DFT results

We ran r²SCAN+rVV10 on the reaction O-Si(SiCl3)Cl2* + tBuOH → O-Si(SiCl3)Cl(OtBu)* + HCl (co-reactant's ligand exchange; following O-H* + Si2Cl6 → O-Si(SiCl3)Cl2* + HCl; the grafted Si is bonded to one O of the surface; SiCl3 = trichlorosilyl) on α-cristobalite SiO2(101) surface with 4.9 single silanol groups/nm² (1.63 nm² cell) (remark: not checked against measurements) and found that its ΔE_ads of the pre-reaction complex (negative when bound) is -0.88 eV, its overall reaction energy ΔE (isolated reactants → isolated products) is -0.36 eV, its net energy change for adsorption plus surface reaction, starting from separated reactants and excluding product desorption is -0.85 eV and its energy cost of releasing the product molecule from the surface into the gas phase is 0.49 eV.